According to r2SCAN+rVV10//rev-vdW-DF2, *CH₃CH(CH₃)NC(CH₃)NC(CH₂)CH₂ + *O → *CH₃CH(CH₂)NC(CH₃)NC(CH₂)CH₂ + *OH on Cu(111) (remark: not checked against measurements) has a reaction energy with each species adsorbed separately of 0.14 eV.
At the rev-vdW-DF2 on r2SCAN+rVV10 geometries level, the reaction Si-O + H2O → Si-OH + H-O of one molecule with one Si-O bond in amorphous SiOCN with 11% H (modelled as Si40O40N18C10H14) (at one 1.62 Å bond picked as typical, with the attacked Si bonded to 3 O and 1 N, and the leaving O to 2 Si at an angle of 120° to the bond) (remark: the same calculation in r2SCAN+rVV10 missed its lab check on reaction energies; the glass is a bond-switching model; the attacked bond doesn't fully break) shows a ΔE_rxn (vs. free molecule + empty glass, negative = favourable) of 1.01 eV.
According to RPBE//rev-vdW-DF2, cleavage of H from the cyclic adsorbate cyclo[C(C(C)(CH₃))CHCC(CH₂)CHCH]*, leaving cyclo[C(C(C)(CH₃))CCC(CH₂)CHCH]* and H*, on Ru(0001) (remark: not checked against measurements) has a reaction energy with each species adsorbed separately of -0.05 eV.
At the r2SCAN+rVV10//rev-vdW-DF2 level, the reaction NbCp(CO)4* → NbCp(CO)3* + CO* on Si-terminated NbSi2(10-12) (remark: this method puts whole depositions too far uphill; the surface itself rearranges) shows a reaction energy with each species adsorbed separately of -1.46 eV.
According to ωB97M-V//r2SCAN+rVV10, the reaction O-H* + Ta(NMe2)5 → O-Ta(NMe2)4* + HNMe2 (Ta(NMe2)5 = pentakis(dimethylamido)tantalum) at a full inhibitor layer of bis(dimethylamino)dimethylsilane (bound by SiMe2(NMe2)2 + H* → SiC4H12N* + C2H7N; 2.1 per nm²) on amorphous SiO2 with 4.1 OH per nm² (1.45 nm² cell) (remark: not checked against measurements; one patch of a glass that a learned potential made; the slab has a lower form) has a reaction energy from the separated reactants to the adsorbed products of -0.33 eV and a reaction energy to the fully separated products, referenced to the separated reactants of 0.39 eV.
At the rev-vdW-DF2 level, BN* → B* + N* on Mo(321) (remark: not checked against measurements) shows a reaction energy with each species adsorbed separately of 0.65 eV.
At the RPBE//r2SCAN+rVV10 level, the reaction O-H* + MoF6 → O-MoF5* + HF on TiN(111), with a full layer of O in the places of the next N, and H on one O in three (0.93 nm² cell) (remark: not checked against measurements) shows a reaction energy from the separated reactants to the adsorbed products of 0.37 eV, a reaction energy to the fully separated products, referenced to the separated reactants of -0.16 eV and a desorption energy of the gaseous by-product of -0.52 eV.
According to RPBE//rev-vdW-DF2, the decomposition of surface-bound SiH₃Br to surface-bound SiH₃ and bromine adatom on W(110) (remark: not checked against measurements) has a reaction energy with each species adsorbed separately of -0.78 eV.
At the optB88-vdW//r2SCAN+rVV10 level, the reaction [C4H9S]* + Ru(tmm)(CO)3 → [C4H9S]Ru(tmm)(CO)2* + CO (Ru(tmm)(CO)3 = tricarbonyl(trimethylenemethane)ruthenium) at a full inhibitor layer of butanethiol (bound by BuSH → C4H9S* + H*; 5.1 per nm²), less one molecule per cell, on clean C54-TiSi₂(001) surface (1.57 nm² periodic slab model) (remark: not checked against measurements; other bonds change too; the slab has a lower form) shows a reaction energy from the separated reactants to the adsorbed products of 0.92 eV and a reaction energy to the fully separated products, referenced to the separated reactants of 0.75 eV.
At the r2SCAN+rVV10 level, the etch step (*Si)SiF3 + F2(g) → *SiF + SiF4(g) (F2 breaking the last Si-Si back bond; once the site has reacted with 2 HF) on Si(100) 2×1 with both atoms of every dimer bearing one H (in-plane supercell area: 1.18 nm2) (remark: not checked against measurements) shows an energy of the separated products relative to the separated reactants of -8.04 eV.
At the r2SCAN+rVV10 level, the reaction Ga (second layer) + Si (top layer) → Ga (top layer) + Si (second layer) (direct exchange between the top two layers; the two bonded atoms swap places directly, with no adatom or vacancy to help) on clean Si(001)-2×1 (2.36 nm² cell) (remark: not checked against measurements; a bare dimer is flat rather than buckled in some state) shows a ΔrE of -0.57 eV and a best-site reaction energy to the product, among the sites sampled of -0.66 eV.
According to optB88-vdW//rev-vdW-DF2, the decomposition Ni(CH₂CHCH₂)* → Ni(CH₂CCH₂)* + H* over Ni-terminated δ-Ni₂Si(100), indexed with b < a < c (remark: this method puts whole depositions too far uphill) has a reaction energy with each species adsorbed separately of 0.75 eV.
At the r2SCAN+rVV10//rev-vdW-DF2 level, CH₃CHCH₂* dissociation to CH₂CHCH₂* + H* on CO/Rh(111) with 9.9 CO species/nm² (periodic surface cell of 1.01 square nanometres) (remark: not checked against measurements; the slab's lower magnetic state isn't used) shows a reaction energy with each species adsorbed separately of -0.30 eV.
According to rev-vdW-DF2, SiCl₂F* → SiClF* + Cl* on the Si-terminated CoSi₂(111) surface (remark: not checked against measurements) has a reaction energy with each species adsorbed separately of 0.17 eV.
According to rev-vdW-DF2, the reaction SiH2I2* → SiHI2* + H* on Co/Si-terminated CoSi(100) (remark: not checked against measurements; an adsorbate has partly split) has a reaction energy with each species adsorbed separately of -0.23 eV.
According to rev-vdW-DF2, the reaction IrO2* → IrO* + O* on Ir(111) (remark: this method puts whole depositions too far uphill) has a reaction energy with each species adsorbed separately of -0.39 eV.